DFT results

Formula	Symmetry	Functional	Longitudinal sound speed in the polycrystalline material [km/s]	Isotropic aggregate VS [km/s]	Debye temperature (elastic) [K]
ordered Cs0.25Rb0.75MgBi	I4mm	PBEsol	2.593	1.511	151.4
ZrNiCuAl	F-43m	PET-OMAD-S (machine-learned potential)	5.242	2.382	329.7
ordered AlSb0.75As0.25	P-43m	PET-OMat-S+D3(BJ) (machine-learned potential)	4.879	2.703	297.2
CuAgB2S4	I-4	PBEsol	6.261	3.205	435.8